| Crystal | Symmetry | Case | Theory | Result | measured |
|---|---|---|---|---|---|
| Ge2BiSbTe5 | P1 | P1 order with 56% unlike pairs | MACE-MPA-0 (machine-learned potential) | bulk modulus B 20 GPa | - |
| B1 ZnO | - | under biaxial strain of +1.5% in the (001) plane | HSE06@PBE | calculated bandgap 2.31 eV | unstrained ZnO (phase not stated): band gap 3.35 eV (bulk literature value) |